UAl3 (space group Pm-3m) / r²SCAN+rVV10, corrected for spin-orbit coupling / enthalpy of formation: -0.26 eV/atom; vs observed: formation enthalpy -27.3 kcal/mol (298 K)